Computed values

Crystal; Space group; Functional; Remark; Formation energy from the elements [eV/atom]
Hf2 Mn1 Ni2; Immm; N12; doubtful: it relaxed to a cell whose proportions differ from the given one's by over 8%; -0.29